First-principles data

| Formula | System | Method | Remark | Result |
|---|---|---|---|---|
| palladium in place of an ruthenium atom in amorphous Ru50Zr50 | mean across local environments, one per site | DFT-r2SCAN | not checked against measurements; a learned potential made the glass | substitution energy (against bulk Pd and bulk Ru) -0.61 eV |
| amorphous mixed oxide of indium, gallium and zinc in the atomic proportions 5:1:6 | O atom (bonded to 2 In and 2 Zn; 3.01 Å from the defect) at an O vacancy (charge 0; the missing O was bonded to 4 Zn; nearest metals Zn at 1.6 Å, Zn at 1.6 Å, Zn at 1.7 Å, Zn at 2.1 Å and Ga at 3.5 Å) | DFT-r2SCAN | such values missed their lab check; a learned potential made the glass | quadrupole coupling C_Q of ¹⁷O 3.93 MHz; field-gradient asymmetry η 0.87 |
| gas-phase reaction Ti(NMe2)3(O2CH) → Ti(NMe2)3 + O2CH | - | a collision-limit estimate on CCSD(T)//PBE0-D3(BJ) | not checked against measurements; a large T1 diagnostic; the program warned about an electronic state | log10 of an upper bound on the high-pressure rate constant in s⁻¹ (200 °C) -37.1; log10 of an upper bound on the high-pressure rate constant in s⁻¹ (300 °C) -27.3; log10 of an upper bound on the high-pressure rate constant in s⁻¹ (400 °C) -20.4 |
| amorphous Ga-Zn oxide (Ga:Zn = 1:2) | O atom (bonded to 2 Ga and 1 Zn; 3.83 Å from the defect) at an O vacancy (charge +2; the missing O was bonded to 4 Zn; nearest metals Zn at 2.2 Å, Zn at 2.6 Å, Zn at 2.8 Å, Ga at 3.1 Å and Zn at 3.3 Å) | HSE06 on r2SCAN geometries | such values missed their lab check; a learned potential made the glass; includes a lasting rearrangement of the glass | quadrupole coupling C_Q of ¹⁷O 5.18 MHz |